Task: estimate the RPBE//r2SCAN+rVV10 result for the reaction In(HCOO)* + F* + HCOOH(g) → In(HCOO)2* + HF(g) at a top In atom (originally bonded to 3 O and 3 F) on In2O3(111) (bixbyite, Ia-3, fluorinated surface, 3.4 F/nm²) (1.78 nm² slab cell) (remark: not checked against measurements; a state may be metastable).
Answer: energy change on ligand uptake 0.56 eV

Task: estimate the ωB97X-D3(BJ) result for gaseous ReH2⁻ (quintet, anion of: rhenium dihydride).
Answer: centre-to-ligand Re–H distance 1.794 Å and angle H-Re-H 180 degrees

Q: What does r2SCAN on HSE06 geometries give for Sn on Si's site next to interstitial O in α-quartz SiO2 in P3221 (charge +2, spin 1, about C1 symmetry, nucleus: O with 2 Si at 1.61 to 1.62 Å, 2.59 Å from the atom with the most spin)?
A: The ¹⁷O quadrupole coupling constant is -5.15 MHz and the Voronoi atomic spin population ρ is 0.016 electrons.

Q: What does rev-vdW-DF2 give for an ordered monolayer of the alcohol C12H26O (R-OH → RO* + H*, R = dodecyl, H* on a surface anion) on adsorbate-free Cu2O(111) (3.23 molecules/nm², 1 per cell) (remark: this kind of calculation missed its lab check; such tilts were far too large; a non-stoichiometric surface may be more stable; protons moved, so the layer isn't quite the equation's product; includes a rearrangement of the surface)?
A: The polar angle of the tail axis measured from the substrate normal is 52 degrees.

Q: What does transition-state theory on HSE06-D3(BJ)//r2SCAN+rVV10 give for tricarbonyl(trimethylenemethane)ruthenium adsorbed on a full inhibitor layer of benzenethiol (bound by PhSH + NH2* → C6H5S* + NH3; 3.4 per nm²), less one molecule per cell, on non-crystalline Si3N4 with 4.3 surface NH2 and 4.3 surface NH per square nanometer (1.16 nm² supercell, gas pressure 10 Pa) (remark: not checked against measurements; one patch of a glass that a learned potential made; the slab has a lower form; with estimated vibrations)?
A: The log10 of the equilibrium fractional coverage of the molecular (non-dissociated) precursor state at 250 °C, ignoring its reactions is -8.9.

Task: estimate the DD-PBE0 on HSE06 geometries result for Si on Hf's site in monoclinic HfO2 in P21/c (charge -1, spin 1/2, about C1 symmetry, nucleus: O with 3 Hf at 2.05 to 2.15 Å, 2.74 Å from the atom with the most spin).
Answer: a_iso(¹⁷O) -29.9 MHz, ¹⁷O dipolar hyperfine coupling T (A∥ = a_iso + 2T) -2.98 MHz, ¹⁷O quadrupole coupling constant -0.85 MHz and Voronoi atomic spin population ρ 0.036 electrons

Q: What does r2SCAN+rVV10 give for the band of the Si-B stretch of BH3 bonded to Si (mixed with the motion of the slab's own bonds; one mode per cell) at the reacting site after the step B2H6(g) → BH3* + BH3(g) (at an adatom and the nearest rest atom (bare Si and bare Si)) on clean Si(111)-2×2 with adatoms (1.5 nm² per periodic cell) (remark: not checked against measurements; this method's intensities are noisy on Si and Ge, and weak ones by twofold or more; the product may have lower forms)?
A: The I_IR per cell (E ⊥ surface) is 2.0 km/mol.

Task: estimate the PBE0-D3(BJ)//ωB97X-D3(BJ) result for dissociative electron capture by Zn(OAc)2 in the gas phase giving Zn(OAc) + OAc⁻ (remark: not checked against measurements).
Answer: thermodynamic threshold (T = 0 K) 1.20 eV

Q: What does r2SCAN on HSE06 geometries give for the V_Si–P_Ge pair in zinc-blende Si0.5Ge0.5 (an ordered alloy, charge 0, spin 1/2, about Cs symmetry, nucleus: P with 3 Si at 2.30 Å, part of the defect, 3.86 Å from the atom with the most spin)?
A: The Voronoi atomic spin population ρ is 0.010 electrons.

Task: estimate the rev-vdW-DF2 result for the reaction SiH3SiH2* → SiH3* + SiH2* on Ru(0001).
Answer: TS bond distance of the cleaving Si–Si bond 3.52 Å, imaginary frequency of the transition state (magnitude, rigid slab) 124 1/cm, Bader charge on the adsorbate in the transition state (net) 0.52 e and ZPVE correction to the forward barrier height -0.01 eV

Task: estimate the B2GP-PLYP-D3(BJ)//ωB97X-D3(BJ) result for the gas-phase dissociation CHFI → CHI + F (remark: not checked against measurements; a ground state's spin is unsure).
Answer: bond dissociation energy (BDE) at 0 K 4.85 eV

Q: What does DFT-r2SCAN give for B on Ge's site next to interstitial O in diamond-cubic Ge in Fd-3m (at the measured lattice, charge -1) (remark: such values missed their lab check; one k-point can split like atoms by about 0.3 eV)?
A: The initial-state shift in Ge 2p core-electron binding energy (ΔCEBE) from its perfect-crystal value, for a single atom 2.3 Å from the defect center is -0.60 eV, the initial-state shift in Ge 2p core-electron binding energy (ΔCEBE) from its perfect-crystal value, for a single atom 2.4 Å from the defect center is -0.22 eV, the initial-state chemical shift of the Ge 2p binding energy with respect to the defect-free host, averaged over 2 atoms located 2.5 Å from the center of the defect is -0.54 eV, the mean Ge 2p BE shift vs. defect-free bulk in the initial-state approximation (2 atoms 3.7 Å from the defect centre, lower-valued of 2 groups at this distance) is -0.30 eV, the germanium 2p initial-state chemical shift in binding energy, referenced to the perfect lattice and averaged over the 2 atoms in the higher-valued of 2 distinct sets lying 3.7 Å from the centre of the defect is -0.20 eV and the initial-state shift in Ge 2p core-electron binding energy (ΔCEBE) from its perfect-crystal value, for a single atom 3.9 Å from the defect center is -0.24 eV.

Q: What does transition-state theory on r2SCAN+rVV10 give for the reaction [C2H3O2]* + AlMe3 → Me* + [C2H3O2]AlMe2* (AlMe3 = trimethylaluminium) at a full inhibitor layer of acetic acid (bound by AcOH → C2H3O2* + ½ H2; 7.4 per nm²) on bare tungsten(110) (1.48 nm² supercell, gas pressure 10 Pa) (remark: not checked against measurements; from a constrained structure, not a true saddle; the product can fall back, so it assumes a further step that takes 1 s; the top may be a constrained point on the way into the layer; with estimated vibrations)?
A: The log10(net TOF / s⁻¹) at 150 °C, without competing reactions is -21.3, the log10(net TOF / s⁻¹) at 250 °C, without competing reactions is -19.5 and the log10(net TOF / s⁻¹) at 350 °C, without competing reactions is -18.8.

Task: estimate the scalar-relativistic LDA result for an isolated neutral K–Mn atom pair (lowest state found, impact parameter b = 0, vs. E_cm) (remark: not checked against measurements).
Answer: minimum approach distance at an energy of 1000 eV 0.4855 Å and minimum approach distance at an energy of 3000 eV 0.3255 Å

Q: What does harmonic transition-state theory on optB88-vdW//rev-vdW-DF2 give for the reaction SiH3Cl* → SiH2Cl* + H* on Mo(111) (remark: the same calculation in rev-vdW-DF2 missed its lab check on barriers; it probably has a faster way to split)?
A: The log10 of the forward rate constant in s⁻¹ at 200 °C is 12.9, the log10 of the forward rate constant in s⁻¹ at 300 °C is 13.0, the log10 of the forward rate constant in s⁻¹ at 400 °C is 13.0, the log₁₀(k_−1/s⁻¹), reverse step, per site with θ = 1 for each reacting adsorbate, T = 300 °C is 1.1 and the log10 γ at 300 °C, γ = reaction probability per gas-surface collision is 0.0.

Task: estimate the DFT-HSE06 result for Ar_i in sapphire (aluminium oxide) (remark: the guest may have taken a host atom's site; this charge state isn't settled).
Answer: Ar–Al nearest-neighbour bond length for charge +4 2.19 Å and Ar–Al nearest-neighbour bond length for charge +2 2.21 Å